Computed values

| Formula | Space group | Functional | Remark | Result |
|---|---|---|---|---|
| orthorhombic BaCuO₂ | Cmcm | r2SCAN | - | atomic volume 16.5 Å³/atom |
| rhombohedral YScN₂ | R-3m | r2SCAN + SOC | The undoped crystal's own electrons and holes change the coefficient by 10 μV/K or more up to 10¹⁹ per cm³ at 600 K and up to 10¹⁹ at 900 K, and the second set's often at heavier doping and lower temperature too. Those values, of which some even have their sign reversed, hang on the gap, and on giving electrons and holes the same relaxation time. r2SCAN usually makes a gap too narrow. HSE06 gives these bands a gap of 0.94 eV | intrinsic thermopower at room temperature with a scattering rate proportional to the density of states -329 μV K⁻¹; intrinsic thermopower at 600 K with a scattering rate proportional to the density of states -254 μV K⁻¹; intrinsic thermopower at 900 K with a scattering rate proportional to the density of states -202 μV K⁻¹ |